DFT-r2SCAN run on cubic ZnPdRhMn [F-43m, no. 216] finished: electrons per atom (filled shells, Zn 3d) = 10, band centre from the Fermi level (filled shells, Zn 3d) = -7.05 eV
DFT-r2SCAN run on Zr2Co3Sn2 [R3m] finished: nearest neighbours (Zr–Co) = 2.64 Å, nearest neighbours (Co–Sn) = 2.65 Å
r²SCAN+rVV10 run on hexagonal ZrSe2 [P-6m2, no. 187] finished: distance to the next valence band = 0.00 eV
r²SCAN+rVV10 shifted to the HSE06 gap run on triclinic C18H16O4S2 [P-1, no. 2] finished: refractive index at 589 nm (at 48° from a) = 1.70, refractive index at 589 nm (at 41° from c) = 2.12, refractive index at 589 nm (at 49° from a) = 3.69
r²SCAN+rVV10 run on triclinic Pd2Ba8As [P-1, no. 2] finished: net magnetic moment = 0.06 μB per atom
DFT-r2SCAN run on rhombohedral MgAg3K3Br8 [R-3m, no. 166] finished: r2SCAN gap without the coupling = 3.11 eV
r²SCAN+rVV10 run on Rb2LiAsS4 [Fddd] finished: electron mass (along c) = 2.5 m_e, electron mass (along a) = 2.6 m_e, electron mass (along b) = 4.5 m_e
DFT-r2SCAN run on orthorhombic Sn3InIr [Pmma, no. 51] finished: calculated band gap with spin-orbit coupling = 0.00 eV
DFT-r2SCAN run on monoclinic Mn3Tl2S6 [C2/m, no. 12] finished: calculated band gap with spin-orbit coupling = 0.00 eV
r²SCAN+rVV10 run on orthorhombic ZnMgTe2 [Pmn21, no. 31] finished: mean Bader basin volume (Mg) = 7.5 Å³, mean Bader basin volume (Zn) = 17.2 Å³, mean Bader basin volume (Te) = 49.1 Å³
DFT-r2SCAN run on orthorhombic AlGa5La2 [Amm2, no. 38] finished: plasma frequency = 3.64 eV, rms Fermi velocity = 5.96 ×10⁵ m/s, resistivity times mean free path = 23.8 ×10⁻¹⁶ Ω m², lowest plasma frequency = 2.78 eV, highest plasma frequency = 4.88 eV, resistivity times mean free path along best axis = 13.9 ×10⁻¹⁶ Ω m²
DFT-r2SCAN run on monoclinic SnMn2Tl2S6 [C2/m, no. 12] finished: sizes of spin moments (with spin-orbit coupling, Mn) = 3.80 μB, net spin moment (with spin-orbit coupling) = 7.99 μB per formula unit
DFT-r2SCAN run on La3Ag3In8 [Immm] finished: width of hyperbolic range = 0.00 eV, mean interband ε2 from 800 to 2500 nm = 45
DFT-r2SCAN run on rhombohedral Zn7Pd2Zr3 [R-3m, no. 166] finished: states at the Fermi level = 0.54 per eV per atom
DFT-r2SCAN run on cubic PtIrTiMg [F-43m, no. 216] finished: states at the Fermi level = 0.64 per eV per atom
DFT-HSE06 run on Rb2PbNiF6 [Fm-3m] finished: calculated band gap = 5.47 eV
DFT-r2SCAN run on triclinic Eu2CuS2O14Te2 [P-1, no. 2] finished: elastic constant (C24) = 0.2 GPa, elastic constant (C25) = -5.4 GPa, elastic constant (C26) = -0.6 GPa, elastic constant (C34) = 0.5 GPa, elastic constant (C35) = -6.9 GPa, elastic constant (C36) = 13.7 GPa
r²SCAN+U run on Sr2FeAlO5 [Cmc21] finished: net magnetic moment = 0.00 μB per atom
DFT-r2SCAN run on tetragonal InAsO4 [I41/amd, no. 141] finished: distance to the next valence band = 0.05 eV
DFT-HSE06 run on tetragonal Zr5CN4 [I4/m, no. 87] finished: calculated band gap = 0.00 eV
DFT-r2SCAN run on monoclinic Ga4Ag2Sc3 [C2/m, no. 12] finished: nearest neighbours (Ga–Ga) = 2.53 Å, nearest neighbours (Ag–Ga) = 2.56 Å, nearest neighbours (Sc–Ga) = 2.90 Å
DFT-r2SCAN run on orthorhombic ZnPt3Ni4 [Pmma, no. 51] finished: net magnetic moment = 0.45 μB per atom
DFT-r2SCAN run on tetragonal InCa5 [P4/mmm, no. 123] finished: interband ε2 (0.5 eV) = 120, interband ε2 (0.75 eV) = 37, interband ε2 (1 eV) = 20, interband ε2 (1.25 eV) = 13, interband ε2 (1.5 eV) = 7.1, interband ε2 (2 eV) = 4.1
DFT-r2SCAN run on orthorhombic ZnIrMg2 [Cmcm, no. 63] (remark: metallic, and in good metals electrons carry most of the heat) finished: bulk over shear modulus = 1.93, longitudinal sound speed = 4.53 km/s, transverse sound speed = 2.51 km/s, mean sound speed = 2.80 km/s, Debye temperature = 327 K, minimum lattice thermal conductivity = 0.82 W/(m K)
DFT-r2SCAN run on cubic Pd16Mg6Si7 [Fm-3m, no. 225] finished: plasma frequency = 3.03 eV, rms Fermi velocity = 3.23 ×10⁵ m/s, resistivity times mean free path = 19.7 ×10⁻¹⁶ Ω m²
DFT-r2SCAN run on tetragonal Fe2Sb [I4/mmm, no. 139] finished: resistivity times mean free path along worst axis = 39.3 ×10⁻¹⁶ Ω m²
DFT-r2SCAN run on orthorhombic Ga2Cu5Pd [Pbam, no. 55] finished: quadrupole coupling size (Ga) = 8.59 MHz, highest NQR line (Ga) = 4.41 MHz
r²SCAN shifted to the HSE06 gap run on tetragonal Ca2TeF2 [I4/mmm, no. 139] finished: refractive index at long wavelengths = 2.16, electronic permittivity = 4.66, refractive index at 589 nm = 2.28, birefringence at long wavelengths = 0.197, birefringence at 589 nm = 0.265, onset of direct absorption at 1 per μm = 3.35 eV
DFT-r2SCAN run on Mg2HfZr2 [I4/mmm] finished: unscreened plasma energy of free electrons = 3.86 eV, least unscreened plasma energy over polarisations = 2.95 eV, lowest plasmon = 14.76 eV, plasmonic quality −ε1/ε2 at 633 nm = 0.26, sunlight absorbed by an opaque piece = 37 %, daylight through a 10 nm film = 19 %
DFT-r2SCAN run on hexagonal Hf2CAs [P63/mmc, no. 194] finished: reflectance (450 nm) = 39 %, reflectance (550 nm) = 40 %, reflectance (633 nm) = 43 %, reflectance (650 nm) = 43 %
DFT-r2SCAN run on Zn4Se3S [R3m] finished: elastic constant (C11) = 117 GPa, elastic constant (C12) = 46.9 GPa, elastic constant (C13) = 39.3 GPa, elastic constant (C33) = 127 GPa, elastic constant (C44) = 27.2 GPa, elastic constant (C14) = 11.2 GPa
DFT-r2SCAN run on trigonal Al2DySi2 [P-3m1, no. 164] finished: interband ε2 (3 eV) = 18, interband ε2 (5 eV) = 12